Within DD-PBE0 on HSE06 geometries, H_i–O_i in bixbyite In2O3 in Ia-3, #206 (charge 0, spin 1/2, about C1 symmetry, nucleus: In with 7 O at 2.16 to 2.39 Å and 1 H at 2.43 Å, 2.18 Å from the atom with the most spin) (remark: this charge is never the stable one; the isotropic part lacks core polarization) is found to have a Fermi contact hyperfine parameter a of ¹¹⁵In of -135 MHz and an axial hyperfine parameter b for indium-115 (with A∥ = a + 2b) of 3.03 MHz.
Within DD-PBE0 on HSE06 geometries, F_i in Ga1 In1 O4 Zn1 in P2/m, #10 (Ga and Zn ordered in rows, charge +2, spin 3/2, about Cs symmetry, nucleus: In with 6 O at 2.14 to 2.25 Å, 6.61 Å from the atom with the most spin, mean of 2 alike) (remark: the isotropic part lacks core polarization) is found to have a Fermi contact hyperfine parameter a of ¹¹⁵In of -4.09 MHz and an axial hyperfine parameter b for indium-115 (with A∥ = a + 2b) of 0.06 MHz.
V_In–V_P in In1 P1 (charge +1, spin 1/2, about Cs symmetry, nucleus: In with 4 P at 2.52 to 2.62 Å, 6.36 Å from the atom with the most spin, mean of 2 alike) was studied in HSE06 (remark: the isotropic part lacks core polarization), where its Fermi contact hyperfine parameter a of ¹¹⁵In equals 35.1 MHz and its axial hyperfine parameter b for indium-115 (with A∥ = a + 2b) equals 3.98 MHz.